DFT results

BEEF-vdW predicts that a (1 0 1)-oriented surface of thallium tungsten bromide (Tl₂WBr₆) (I4/m) (5.9 Å thick layer) has a work function Φ of 4.8 eV.
r2SCAN predicts that the (110) surface of Ta8Sn (I4/mmm) (6.9 Å film) has a work function Φ of 4.9 eV.